formula  space group  case  theory  remark  result
β-trisilicon tetranitride  P6$_{3}$/m, no. 176  nitrogen interstitial, spin magnetic moments of 0 and 1 μB in charge states -1 and -2, respectively, metastable in charge state -1  r²SCAN  one charge is never the lowest (negative U); from an extrapolated curve; such values missed their lab check  relaxation energy (charge -2, from the geometry of charge -1) 3.10 eV; Huang Rhys factor (charge -2, from the geometry of charge -1) 42
low-density non-crystalline InGaZnO$_{4}$ (mass density 5.24 g/cm³)  -  In atom (neighbours O at 2.05, 2.09, 2.13, 2.16 and 2.27 Å; nearest metal Ga at 2.88 Å; 3.35 Å from the defect) at an O vacancy holding two H (charge +1; as two H on metals; the missing O was bonded to 2 Ga and 2 Zn; nearest metals Ga at 1.8 Å, Zn at 2.1 Å, Ga at 2.7 Å, Zn at 3.0 Å and Zn at 3.6 Å)  LAK on r2SCAN geometries  a learned potential made the glass; the structure isn't a minimum in HSE06; this form is never the stable one in HSE06  net s spin on the atom (in its PAW sphere) -0.002 electrons; net p spin on the atom (in its PAW sphere) -0.002 electrons; net d spin on the atom (in its PAW sphere) 0.000 electrons
W(110) (clean surface)  -  full inhibitor layer of acetylacetone (enol) (bound by Hacac → C5H7O2* + ½ H2), 1.48 nm² periodic slab, molecular surface concentration 2.7 nm⁻²  optB88-vdW//r2SCAN+rVV10  r2SCAN+rVV10 missed its lab check on layers' densities and losses; this form may be reached only by further steps  mean reaction energy per molecule -2.90 eV; reaction energy of putting back the most weakly held molecule -2.58 eV
SiBr$_{2}$I$_{2}$(a) → SiBrI$_{2}$(a) + Br(a) step on the C49-TiSi$_{2}$(021) slab terminated by Si (bulk cell with a < c < b)  -  -  harmonic transition-state theory on RPBE//rev-vdW-DF2  the surface itself rearranges; an adsorbate has partly split; the path may rise further; only an estimate, as no saddle converged  log10 of the backward rate constant in s⁻¹ (300 °C, per site at unit coverages) 4.8
outward hopping of O atoms at the Al-terminated (001) facet of θ-CuAl$_{2}$  -  oxygen overlayer of 5.5 atoms/nm² (4 per cell), most loosely bound atom migrating from its most stable interstitial site in the top 2.15 Å to its most stable adsorption site, others left adsorbed  RPBE + harmonic transition-state theory on rescaled rev-vdW-DF2 geometries and vibrations  not checked against measurements  log10 of the rate constant in s⁻¹ (200 °C) 4.0; log10 of the rate constant in s⁻¹ (300 °C) 5.6; log10 of the rate constant in s⁻¹ (400 °C) 6.7
reaction Ru(dmbd)(CO)3* → Ru(CH3C(CH2)C(CH2)CH2)(CO)3* + H* on Ru/Si-terminated CsCl-type RuSi(110)  -  dmbd: 2,3-dimethylbutadiene  harmonic transition-state theory on optB88-vdW//rev-vdW-DF2  the same calculation in rev-vdW-DF2 missed its lab check on barriers  log10 of the forward rate constant in s⁻¹ (200 °C) 1.5; log10 of the forward rate constant in s⁻¹ (300 °C) 3.5; log10 of the forward rate constant in s⁻¹ (400 °C) 4.8; log10 of the backward rate constant in s⁻¹ (300 °C, per site at unit coverages) -3.1; log10 of the reaction probability per collision from the gas (300 °C) -6.6
bare monoclinic HfO2(001)  -  reacted MeOH (split into CH3O (on Hf) and H (on O)), coverage 0.95 per nm²  r2SCAN on r2SCAN+rVV10 geometries  the surface is metastable, as it has a lower form; other products may be lower  shift of the vacuum level by the adsorbate (relative to the adsorbate-free surface) -0.20 eV
aluminium  Fm$\bar{3}$m, no. 225  Ti_Al–Ti_Al defect pair, 108-site supercell, pair separation 3.85 Å, lattice-site separation 3.99 Å, 4 common host neighbors  r²SCAN  -  change in the relaxation volume on pairing -0.3 Å³; largest displacement of a host atom 0.04 Å; Bader charge of Ti 0.92 e; shortest Ti-Al distance 2.79 Å; displacement of Ti off the lattice site 0.07 Å